{"compound": "Co3Si2", "space_group": "R-3m", "method": "HSE06", "net magnetic moment μ [Bohr magnetons per atom]": 0.80}
{"compound": "orthorhombic perovskite MgTiO3", "method": "r2SCAN0+SOC", "theoretical minimum direct band gap [eV]": 5.131, "experiment": "MgTiO3 (geikielite, R-3): band gap = 3.7 eV"}
{"compound": "Cs2ZrBr5I", "space_group": "I4mm", "method": "r2SCAN", "remark": "without LO-TO splitting", "top zone-centre optical mode [cm^-1]": 224}
{"compound": "MnRh2Al3", "space_group": "P4/mmm", "system": "under biaxial strain of +1.5% in the (001) plane", "method": "PBEsol", "volume [Å³/atom]": 13.0}
{"compound": "Nb2Pt", "space_group": "I4/mcm", "system": "under an applied pressure of 12 GPa", "method": "LDA", "theoretical electronic band gap [eV]": 0.00, "experiment": "Nb2Pt (P42/mnm) at ambient pressure: band gap = 0 eV (a metal, no gap)"}
{"compound": "TiNb2Mo3", "space_group": "Cmmm", "method": "HSE06", "DOS near EF (about ±0.2 eV) [states/eV per atom]": 0.845}
{"compound": "AuBiOTe", "space_group": "Cmme", "method": "HSE06", "softest optical mode frequency at q = 0 (negative if unstable) [cm^-1]": -29.81}
{"compound": "Pb2Sn2HgS5", "space_group": "Cm", "method": "HSE06", "theoretical electronic band gap [eV]": 1.03}